GGA-PBEsol run on tetragonal Sc4CoNi3 [P4/mmm], (110) face, 6.6 Å thick finished: calculated energy gap = 0.00 eV
r2SCAN meta-GGA run on tetragonal Zr4NiBi2 [I4/mcm] finished: lattice parameter a = 11.22 Å, c = 5.139 Å, ρ = 8.642 g/cc, nearest-neighbor distance averaged over all atoms = 2.813 Å, min. internuclear distance = 2.570 Å
r2SCAN meta-GGA run on tetragonal Y2Sc2CSb2 [I4/mmm], neutral vacant Y site, pure-element reservoirs, 35-atom supercell finished: defect formation energy = 1.88 eV
r2SCAN meta-GGA run on tetragonal Ti2Si [I4/mcm], (100) face, 15.2 Å thick finished: surface energy σ = 2.86 J/m^2
r²SCAN+D3(BJ) run on Sc3GaO6 [Cmc21], neutral Ga vacancy, 40-atom cell, from the pure elements finished: defect formation energy = 8.86 eV
HSE06 hybrid DFT run on trigonal Sr2YS3 [P-3m1], (10-10) face, 10.5 Å thick (remark: doubtful: it includes the strain energy of another functional's geometry) finished: surface energy σ = 0.83 J/m^2
PET-MAD-S 1.6 (machine-learned potential) run on monoclinic TaW2Mo8 [C2/m] finished: minimum optical phonon frequency ω_min at the Γ point (imaginary modes negative) = 113.3 cm⁻¹
HSE06 hybrid DFT run on Bf-TiB, (100) face, 9.8 Å thick finished: calculated energy gap = 0.00 eV [lab value: bulk TiB (Pnma): band gap = 0 eV (a metal, no gap)]
GGA-PBEsol run on cubic Nb2MoCo [Fm-3m], (110) face, 6.6 Å thick finished: mean density of states in a window of roughly ±0.2 eV centred on EF = 1.150 states/eV per atom, spin polarisation in the vicinity of the Fermi level = -1.23 %, largest on-site spin moment = 1.133 μB
GGA-PBEsol run on monoclinic Y4Ir2Pd [C2/m] finished: cell volume per atom = 22.2 Å^3/atom
r²SCAN+D3(BJ) run on trigonal ordered Cd0.375Zn0.625S0.5Se0.5 [P3m1], neutral vacant Cd site (site 2 of 3), pure-element reservoirs, 48-atom supercell (remark: doubtful: it includes the strain energy of another functional's geometry) finished: defect formation energy = 3.29 eV
r²SCAN+SOC run on L1₂-ordered Pt3Ag, (311) face, 4.8 Å thick finished: surface energy σ = 1.74 J/m^2
DFT-LDA run on rhombohedral InGa6P3As4 [R3m], neutral P-on-Ga antisite defect (site 4 of 6), pure-element reservoirs, 42-atom supercell (remark: doubtful: it includes the strain energy of another functional's geometry) finished: defect formation energy = 2.38 eV
GGA-PBEsol run on monoclinic ordered Mg0.4Cd0.4Hg0.2S [Cm] finished: reciprocal of the direction-averaged inverse hole effective mass = 0.434 m₀, Hill shear modulus = 17.26 GPa, E_Hill = 47.20 GPa, Poisson's ratio (Voigt–Reuss–Hill average) = 0.367, longitudinal sound velocity vl (polycrystalline) = 4.324 km s⁻¹
PET-OMAD-S (machine-learned potential) run on monoclinic LuWO4 [C2/c] finished: cell volume per atom = 11.9 Å^3/atom
GGA-PBEsol run on rhombohedral Ba2PbB6O12 [R-3], neutral Pb-on-Ba antisite defect, pure-element reservoirs, 42-atom supercell finished: defect formation energy = 4.55 eV
r²SCAN50 run on orthorhombic CsKNiCl5 [Imm2] finished: cell volume per atom = 30.8 Å^3/atom
PET-OMat-S (machine-learned potential) run on monoclinic Sr2PdAg [P21/m] finished: bulk modulus K = 32 GPa
GGA-PBEsol run on rhombohedral VZrCN [R-3m], Ti incorporated on the vanadium sublattice, on 1 of 8 sublattice sites finished: lattice parameter a = 3.104 Å, c = 30.17 Å, mean distance between the dopant and its 6 nearest neighbours = 2.148 Å, ΔV/V (per-atom volumes) = 0.890 %
HISS run on W2N3, S incorporated on the N sublattice (3-fold site) in a sheet, on 1 of 21 sublattice sites finished: mean density of states in a window of roughly ±0.4 eV centred on EF = 0.199 states/eV per atom
r2SCAN meta-GGA run on monoclinic ordered In0.2Ga0.2Al0.6Sb [Cm] finished: ΔHf = -0.24 eV/atom
HSE06 hybrid DFT run on La2Ti2O7 [C2/m], neutral Ti vacancy, 33-atom cell finished: average outward displacement of the defect's nearest neighbors = -0.512 Å, greatest distance moved by any host atom = 2.274 Å
DFT-LDA run on monoclinic Sc2Br2Cl [C2/m], neutral Li interstitial, calculated in a cell of 30 atoms (remark: doubtful) finished: total spin moment per cell = 0.006 μB, largest on-site spin moment = 0.001 μB
BEEF-vdW run on tetragonal Ta2Co [I4/mcm], Al incorporated on the Co sublattice, on 1 of 8 sublattice sites (remark: doubtful: the average over energy may be far from the value at the Fermi level itself, and can even change the other way) finished: mean density of states in a window of roughly ±0.4 eV centred on EF = 0.993 states/eV per atom